- PtZrS2Se2 (Pm), nanosheet, 1-layer-thick film: LDA (remark: doubtful) ionization potential 5.43 eV
- germanium antimonide (Fm-3m), (001) slab, 14.3 Å thin film: PBEsol specific surface energy 0.42 J m⁻²
- TiSSe (P6_3mc), nanosheet, 5-layer stack: LDA (remark: doubtful: the k-mesh, or the interpolation on it, may be too coarse) density of electronic states g(E) within roughly 0.2 eV on either side of the Fermi level 0.286 states/eV per atom
- TaNbN2 (P-6m2), O substituting for N, 1 in 18: PBEsol density of electronic states g(E) within roughly 0.4 eV on either side of the Fermi level 0.165 states/eV per atom